Computed values

Calculations on silicon substituted for nickel at the (011) twin boundary in MnP-structured NiSi (substituting on the most open Ni site, one antisite atom per 0.66 nm²) with r2SCAN meta-GGA (remark: not checked against measurements) yield a ΔE_seg from a substitutional site in bulk NiSi (negative = attractive) of -0.37 eV.
With ωB97M-V//ωB97X-D3(BJ), we obtain for the gas-phase ion-pair formation e⁻ + ScH(NHMe)2 → Sc(NHMe)2⁺ + H⁻ + e⁻ (remark: not checked against measurements) a thermochemical onset at 0 K of 7.93 eV.
With LAK on r2SCAN geometries, we obtain for an O atom (bonded to 1 In and 2 Zn; to 2 In and 2 Zn without the defect; 2.72 Å from the defect) at interstitial H (charge -1; as a hydroxyl; nearest metals Zn at 2.4 Å, Zn at 2.4 Å, In at 2.5 Å, In at 2.6 Å and Zn at 3.4 Å) in amorphous oxide of In and Zn in the atomic ratio 1:3 (remark: such values missed their lab check; a learned potential made the glass; it may ionize in a larger cell; metals trap two of the electrons, and in HSE06 such forms are almost never as stable as charge +1) an oxygen-17 quadrupolar coupling C_Q of -2.23 MHz.
With r2SCAN+rVV10, we obtain for a full inhibitor layer of hexanethiol (bound by HexSH + OH* → C6H13S* + H2O) on amorphous SiO2 surface bearing 4.1 OH groups per nm² (1.45 nm² supercell, coverage of 3.4 molecules/nm²) (remark: one patch of a glass that a learned potential made; the full layer is unfavourable at 200 °C and 100 Pa; the slab has a lower form; this layer may not form) a highest occupied Kohn-Sham eigenvalue of the slab, measured from the vacuum level of -5.30 eV and a lowest unoccupied state of the slab, referenced to vacuum of -1.08 eV.
With transition-state theory on r2SCAN+rVV10, we obtain for the reaction SiH4(g) → SiH3* + H* (dissociative adsorption) at the two atoms of one dimer (bare Si and bare Si) on biaxially strained (−3.0%) clean Si(001)-(2×1) (periodic surface cell, 2.22 nm²) (remark: this method missed its lab check on barriers) a log10 k (s⁻¹) for barrier crossing from the adsorbed state, 800 °C of 10.6 and a log10 k (s⁻¹) for barrier crossing from the adsorbed state, 1000 °C of 10.9.
Calculations on an O atom (bonded to 2 In and 1 Zn; 2.52 Å from the defect) at interstitial H (charge -1; as a hydroxyl; nearest metals Zn at 2.4 Å, Ga at 2.5 Å, In at 2.6 Å, In at 2.7 Å and Zn at 3.0 Å) in a-InGaZnO4 (cooling rate 3 K/ps) with LAK on r2SCAN geometries (remark: such values missed their lab check; a learned potential made the glass; it may ionize in a larger cell; metals trap two of the electrons, and in HSE06 such forms are almost never as stable as charge +1; includes a lasting rearrangement of the glass) yield an oxygen-17 quadrupolar coupling C_Q of 3.80 MHz.
Calculations on the reaction O-H* + HfCl4 → O-HfCl3* + HCl on amorphous TiO2 surface bearing 4.1 OH groups per nm² (10 Pa gas pressure, 1.46 nm² cell) with transition-state theory on HSE06-D3(BJ)//r2SCAN+rVV10 (remark: r2SCAN+rVV10 missed its lab check on sticking probabilities; one patch of a glass that a learned potential made; with estimated vibrations) yield a log10 of the site-normalized net reaction rate in s⁻¹ at 150 °C, with competing channels neglected of 4.1, a log10 of the site-normalized net reaction rate in s⁻¹ at 250 °C, with competing channels neglected of 4.1, a log10 of the site-normalized net reaction rate in s⁻¹ at 350 °C, with competing channels neglected of 4.1 and a log10 of the site-normalized net reaction rate in s⁻¹ at 450 °C, with competing channels neglected of 4.0.
With r2SCAN (VASP), we obtain for substitutional Ga solute on the Ge site at a coherent (111) twin boundary in germanium (Ge) [Fd-3m, cubic] (q = 0, including its carrier, as in heavily doped material) a relaxation volume at a bulk-like site far from the fault plane of 0.2 Å3.